Simulation summary

compound & symmetry & functional & shear modulus μ [GPa] & elastic modulus (E) [GPa] & Poisson ratio (ν) & ρ [g cm⁻³] & K [GPa] & universal elastic anisotropy index \\
\hline
Gd$_2$Mo$_4$O$_{15}$ & #2 & r2SCAN & 32.8 & 83.8 & 0.28 & 4.88 & 61.8 & 0.21 \\
SrCa2PdO5 & Immm & r2SCAN & 64.8 & 166 & 0.28 & 4.87 & 128 & 2.3 \\
ZrTi$_2$Sb$_3$ & #26 & r2SCAN & 47.7 & 121 & 0.27 & 6.73 & 87.9 & 0.54 \\
Ba2CuAg & R3m & r2SCAN+rVV10 & 7.6 & 20.0 & 0.32 & 4.89 & 17.4 & 2.0 \\
NbVCrRu & #99 & r2SCAN & 89.0 & 228 & 0.28 & 8.76 & 173 & 0.56 \\
V$_2$MnRu & #123 & r2SCAN & 97.8 & 235 & 0.20 & 8.03 & 133 & 0.04 \\
ZrIr$_2$Cu & #123 & r2SCAN & 103 & 269 & 0.31 & 14.9 & 235 & 0.27 \\
Hf$_2$Ni$_3$P$_3$ & #62 & r2SCAN & 97.1 & 249 & 0.28 & 9.53 & 190 & 0.14 \\
Nb$_4$N$_5$ & #87 & r2SCAN & 171 & 428 & 0.25 & 7.24 & 288 & 0.44 \\
BaCaRh$_2$In$_4$ & #38 & r2SCAN & 24.2 & 63.6 & 0.31 & 7.26 & 53.7 & 2.6 \\
Ca$_2$IrPt$_3$Si$_4$ & #115 & r2SCAN & 67.6 & 176 & 0.31 & 9.46 & 151 & 0.05 \\
Cs$_2$Te$_3$ & #36 & r2SCAN+rVV10 & 8.0 & 20.1 & 0.26 & 4.83 & 13.7 & 0.28 \\